Calculated properties

Calculations on Pd5ZnAl2 [Pbam] with DFT (r2SCAN) yield an absorption of a small sphere in water (400 to 700 nm) of 19 μm²/μm³ and an absorption of a small sphere in water (700 to 1350 nm) of 3.6 μm²/μm³.

Calculations on Hf$_2$GeSi [No. 38] with hybrid DFT (HSE06) yield a calculated band gap of 0.0 eV.

With DFT (r2SCAN), we obtain for WFeP$_2$ [No. 194] a Young's modulus of 333 GPa, a Poisson ratio of 0.21, a density of 9.32 g/cm³, a hydrostatic bulk modulus of 193 GPa, a universal anisotropy index of 0.26 and a bulk over shear modulus of 1.42.

Calculations on C$_{24}$H$_{32}$Br$_6$N$_4$Pb [No. 2] with r2SCAN+rVV10 yield a formation energy of -0.2 eV per atom.

With r2SCAN shifted to the HSE06 gap, we obtain for CsNbO$_3$ [No. 14] a refractive index at long wavelengths of 1.88, an electronic permittivity of 3.55, a refractive index at 589 nm of 1.92, a birefringence at long wavelengths of 0.038, a birefringence at 589 nm of 0.042 and a Abbe number of 34.

Calculations on Sc$_6$Mg$_2$C [No. 225] with DFT (r2SCAN) yield a mean Bader basin volume (Sc) of 17.3 Å³, a mean Bader basin volume (Mg) of 33.4 Å³ and a mean Bader basin volume (C) of 20.3 Å³.

With DFT (r2SCAN), we obtain for SrIr2Ga5 [Immm] an absorption of a small sphere in water (400 to 700 nm) of 20 μm²/μm³ and an absorption of a small sphere in water (700 to 1350 nm) of 6.1 μm²/μm³.

With DFT (r2SCAN), we obtain for LaPdAgGe2 [I-4m2] a calculated band gap of 0.0 eV.

Calculations on LaBeGe2 [Cmcm] with DFT (r2SCAN) yield a quadrupole coupling size (Be) of 0.062 MHz and a highest NQR line (Be) of 0.035 MHz.

Calculations on KRhHF$_6$ [No. 1] with DFT (r2SCAN) yield a mean Bader charge (K) of 0.93 e, a mean Bader charge (Rh) of 2.00 e, a mean Bader charge (H) of 0.74 e and a mean Bader charge (F) of -0.61 e.

With DFT (r2SCAN), we obtain for Ti2RhPd [I4/mmm] an absorption of a small sphere in water (400 to 700 nm) of 14 μm²/μm³ and an absorption of a small sphere in water (700 to 1350 nm) of 4.8 μm²/μm³.

With DFT (r2SCAN), we obtain for Pd$_5$GeP [No. 123] a mean Bader charge (Pd) of -0.09 e, a mean Bader charge (Ge) of 0.41 e and a mean Bader charge (P) of 0.05 e.

With r2SCAN+rVV10, we obtain for xilingolite (Pb$_3$Bi$_2$S$_6$) a nearest neighbours (Bi–S) of 2.63 Å and a nearest neighbours (Pb–S) of 2.76 Å.

Calculations on K$_3$NbO(HF$_2$)F$_5$ [No. 15] with r2SCAN + spin-orbit coupling yield a r2SCAN gap with the coupling of 4.89 eV.

With DFT (r2SCAN), we obtain for Y2HfCu4Ge4 [Immm] a colour CIELAB (L*) of 75, a colour CIELAB (a*) of -1, a colour CIELAB (b*) of -1 and a colour CIELAB (C*) of 1.

Calculations on Au$_2$GeBi [No. 160] with DFT (r2SCAN) yield an electrons per atom (filled shells, Au 5d) of 9.6, a band centre from the Fermi level (filled shells, Au 5d) of -4.72 eV, an electrons per atom (filled shells, Ge 4s) of 1.7, a band centre from the Fermi level (filled shells, Ge 4s) of -8.26 eV, an electrons per atom (filled shells, Ge 4p) of 2.8 and a band centre from the Fermi level (filled shells, Ge 4p) of -3.80 eV.

Calculations on Nb$_2$RuIr$_3$ [No. 65] with DFT (r2SCAN) yield a calculated band gap of 0.0 eV.

Calculations on FrBaNbS4 [P21/m] with r2SCAN+rVV10 yield a mean electron effective mass of 2.90 electron masses.

Calculations on trigonal CeLaCs₂S₄ [P3̄m1] with r2SCAN+rVV10 yield a mean Bader charge (Cs) of 0.78 e, a mean Bader charge (La) of 1.92 e, a mean Bader charge (Ce) of 1.89 e and a mean Bader charge (S) of -1.35 e.

Calculations on Ag$_4$Te$_3$ [No. 227] with r2SCAN+rVV10 yield a formation energy of 0.1 eV per atom.

Calculations on K3Pa2UN6 [C2/m] with DFT (r2SCAN) yield a volume of 18 Å³ per atom.

With r2SCAN+rVV10, we obtain for K$_2$Hg$_2$Bi [No. 71] a formation energy of -0.4 eV per atom.

With DFT (r2SCAN), we obtain for Sc$_5$Co$_4$Pt [No. 123] an electrons per atom (filled shells, Sc 3d) of 2.0, a band centre from the Fermi level (filled shells, Sc 3d) of -1.82 eV, an electrons per atom (filled shells, Co 3d) of 7.9, a band centre from the Fermi level (filled shells, Co 3d) of -1.65 eV, an electrons per atom (filled shells, Pt 5d) of 9.0 and a band centre from the Fermi level (filled shells, Pt 5d) of -3.88 eV.

With r2SCAN+rVV10 shifted to the HSE06 gap, we obtain for C$_{12}$H$_{12}$MnN$_{10}$O$_2$ [No. 14] a refractive index at long wavelengths of 1.75, an electronic permittivity of 3.05, a refractive index at 589 nm of 1.78, a birefringence at long wavelengths of 0.419, a birefringence at 589 nm of 0.458 and a Abbe number of 28.